DFT results

formula & symmetry & case & method & result \\
\hline
B2 CaTl & - & +1.12% [001]/[110] shear strain & r²SCAN & mean density of states in a window of roughly ±0.2 eV centred on E$_{F}$ 0.451 states/eV per atom; mean magnitude of the group velocity on the Fermi surface 10.01 10⁵ m/s; E(ε) − E(0) 0.365 meV atom⁻¹; τ 0.363 GPa \\
TiTa & P$\bar{3}$m1, No. 164 & - & GGA-PBE & mean density of states in a window of roughly ±0.2 eV centred on E$_{F}$ 1.420 states/eV per atom; mean magnitude of the group velocity on the Fermi surface 2.987 10⁵ m/s \\